Computed values

According to r²SCAN+SOC, a neutral vacant Sn site (next to 3 Au and 3 Cu) in AuCuIn2Sn4 (P3m1) (supercell of 32 atoms) has an electronic density of states near the Fermi level (within about 0.4 eV) of 0.468 states/eV per atom.